{"formula": "bare β-Si3N4(0001)", "case": "Ga atom (bonded to 2 C, and to N of the surface) of intact adsorbed GaEt3, coverage 0.67 per nm²", "xc": "PBEsol ΔSCF on r²SCAN+rVV10 geometries", "remark": "its lab check passed, but had no case like this; the surface is metastable, as it has a lower form; partly dissociated, with a bond stretched by over 18%; its calibration, in a metal, may not carry over; at best metastable, as a reacted form is lower", "binding energy Eb of the gallium 2p3/2 level with respect to the vacuum level of the surface without adsorbates (calibrated to one measured line) [eV]": 1123.16}
{"formula": "(101) surface of α-cristobalite SiO₂ with a single-silanol density of 4.9 nm⁻²", "case": "Ga atom (in ClGa; bonded to Cl, and to 2 O of the surface) of the adsorbed product of the step O-GaCl2* + H → O-GaCl* + HCl (earlier: GaCl3 monomer binds at O-H and loses Cl as HCl), 0.61 nm⁻² coverage", "xc": "HSE06 ΔSCF on r²SCAN+rVV10 geometries", "remark": "its lab check passed, but had no case like this; its calibration, in a metal, may not carry over; the product may have lower forms; about the mean of a spin-split line", "binding energy Eb of the gallium 2p3/2 level with respect to the vacuum level of the surface without adsorbates (calibrated to one measured line) [eV]": 1124.34}
{"formula": "bare β-Ga₂O₃ (010) surface", "case": "surface Ga atom (bonded to 3 O, and to As of the adsorbate; level with the adsorbate-free surface's top heavy atom; one of 2 alike) beside reacted AsH3 (split into AsH2 (on Ga) and H (on O)), 0.73 nm⁻² coverage", "xc": "r²SCAN ΔSCF on r²SCAN+rVV10 geometries", "remark": "its lab check passed, but had no case like this; the surface is metastable, as it has a lower form; its calibration, in a metal, may not carry over; other products may be lower", "binding energy Eb of the gallium 2p3/2 level with respect to the vacuum level of the surface without adsorbates (calibrated to one measured line) [eV]": 1122.86}
{"formula": "GaN(101̄0) (clean surface)", "case": "surface Ga atom (bonded to 3 N, and to O of the adsorbate; 0.1 Å below the adsorbate-free surface's top heavy atom; one of 5 alike) beside reacted W(CO)6 (split into C6O5W (on Ga and N) and O (on Ga)), 1.01 nm⁻² coverage", "xc": "r²SCAN ΔSCF on r²SCAN+rVV10 geometries", "remark": "its lab check passed, but had no case like this; its calibration, in a metal, may not carry over; other products may be lower", "binding energy Eb of the gallium 2p3/2 level with respect to the vacuum level of the surface without adsorbates (calibrated to one measured line) [eV]": 1122.07}